Simulation summary

When the La-Ta pair (LaHf–TaHf) in m-hafnium dioxide (charge -1, spin 1/2, about C1 symmetry, nucleus: O with 1 Ta at 2.04 Å and 2 Hf at 2.08 to 2.13 Å, 2.04 Å from the atom with the most spin) is calculated with PBEsol on HSE06 geometries (remark: the sign means little, as η is near 1), the quadrupolar coupling constant χ of oxygen-17 is -1.63 MHz.